Computed values

DFT (r2SCAN) run on Pd-Pt-Cu compound Pd15PtCu4 in #123 finished: Pd 4d projected DOS at the Fermi level (states/eV per Pd atom) = 1.22, Pt 5d projected DOS at the Fermi level (states/eV per Pt atom) = 1.63, Cu 3d projected DOS at the Fermi level (states/eV per Cu atom) = 0.20
DFT (r2SCAN) run on La4YC10 (lanthanum yttrium carbide) in #69 finished: ρλ product along the least favorable axis = 18.9 ×10⁻¹⁶ Ω m²
r²SCAN+U+rVV10 run on PbInVCl6 in P312 finished: absolute value of the spin moment μS at the V site (SOC included) = 1.77 Bohr magnetons, total ms (with SOC) = 2.00 μB per formula unit
DFT (r2SCAN) run on Y4FeGe8 (yttrium iron germanide) in #25 (remark: metallic, and in good metals electrons carry most of the heat) finished: ratio of bulk modulus to shear modulus = 1.64, longitudinal speed of sound = 4.83 km s⁻¹, transverse elastic wave velocity vt = 2.80 km s⁻¹, mean sound velocity vm = 3.11 km s⁻¹, ΘD = 338 K, minimum lattice thermal conductivity = 0.77 W m-1 K-1
r²SCAN+U run on Li3Ni2C4O12 in #1 finished: average volume per atom = 10.6 A^3/atom
DFT (r2SCAN) run on NaLiPdO2 in Imm2 finished: hole effective mass along a = 1.3 m_0, mh* along c = 2.4 m_0, hole effective mass along the b axis = 7.0 m_0
DFT (r2SCAN) run on Y2GaSnGe (yttrium gallium tin germanide) in #59 finished: elastic stiffness C11 = 128 GPa, elastic stiffness C12 = 56.8 GPa, elastic stiffness C13 = 47.0 GPa, elastic stiffness C22 = 155 GPa, elastic stiffness C23 = 36.5 GPa, elastic stiffness C33 = 108 GPa
DFT (r2SCAN) run on Ba-Mg-Zn compound Ba5MgZn4 in #123 finished: n(Ba 5p) per atom summed over filled states = 6.0, occupied Ba 5p band centre relative to EF = -14.12 eV, n(Zn 3d) per atom summed over filled states = 10, occupied Zn 3d band centre relative to EF = -7.20 eV
DFT (r2SCAN) run on Ba-Au-Zn compound BaAu2Zn in #166 finished: compression modulus = 57 GPa
r²SCAN + spin-orbit coupling run on KBeInCl4 in P21/m finished: spin splitting of the valence band = 0.00 meV, VB spin-splitting coefficient α = 0.00 eV Å, conduction band spin-splitting energy = 0.00 meV, linear spin-splitting coefficient of the conduction band = 0.00 eV Å
DFT (r2SCAN) run on Pd-Cu-In compound Pd2CuIn in #139 finished: volume-specific absorption cross-section σ_abs/V of a small sphere in H₂O (400–700 nm) = 24 μm²/μm³, volume-specific absorption cross-section σ_abs/V of a small sphere in H₂O (700–1350 nm) = 5.5 μm²/μm³
DFT (r2SCAN) run on Ti-Rh-Pd-In compound Ti3RhPdIn3 in #174 finished: ρλ product along the least favorable axis = 25.0 ×10⁻¹⁶ Ω m²
DFT (r2SCAN) run on Sr-Pt-Ag compound Sr2PtAg in #38 finished: average net Bader charge per Sr atom = 1.33 e, average net Bader charge per Pt atom = -1.65 e, average net Bader charge per Ag atom = -1.01 e
DFT (r2SCAN) run on Mg-Ta-Pd compound MgTa2Pd9 in #123 finished: formation enthalpy = -0.52 eV/atom
hybrid DFT (HSE06) run on C12H12CoO6 in #14 finished: theoretical minimum direct band gap = 2.91 eV
r²SCAN+rVV10 run on SrCa2InO (strontium calcium indium oxide) in #123 finished: electric field gradient Vzz at O = -0.43 ×10²¹ V/m², ηQ(O) = 0.00, abs(CQ) for O = 0.266 MHz, maximum oxygen nuclear quadrupole resonance (NQR) frequency = 0.080 MHz